* SnPtSSeTe2 (space group P3m1, no. 156), 2/2 superlattice: r²SCAN (remark: doubtful: it includes the strain energy of another functional's geometry) energy of formation -0.3 eV/atom